Computed values

Boltzmann equation in PET-OMat, on a structure that the potential relaxed and DFT didn't run on Fe2O3 (Imm2), temperature: 300 (remark: without scattering by spins) finished: BTE-calculated LTC along the b axis at room temperature using a machine-learning force field (MLFF) = 3.81 W m⁻¹ K⁻¹, c-axis lattice thermal conductivity at room temperature from the Boltzmann transport equation with a machine-learned potential = 3.98 W m⁻¹ K⁻¹; vs observed: Fe2O3 (haematite, R-3c): thermal conductivity 12.1 W/(m K) (single crystal, along c, 298 K)
Boltzmann equation in PET-OMat, on a structure that the potential relaxed and DFT didn't run on tetragonal CuPdO2 (I4_122), temperature: 300 (remark: without scattering by spins) finished: BTE-calculated LTC along the b axis at room temperature using a machine-learning force field (MLFF) = 30.76 W m⁻¹ K⁻¹, c-axis lattice thermal conductivity at room temperature from the Boltzmann transport equation with a machine-learned potential = 34.28 W m⁻¹ K⁻¹
Boltzmann equation in PET-OMat, on a structure that the potential relaxed and DFT didn't run on Mg7Mn3V3O13 (R3), temperature: 300 (remark: without scattering by spins) finished: BTE-calculated LTC along the b axis at room temperature using a machine-learning force field (MLFF) = 7.06 W m⁻¹ K⁻¹, c-axis lattice thermal conductivity at room temperature from the Boltzmann transport equation with a machine-learned potential = 8.12 W m⁻¹ K⁻¹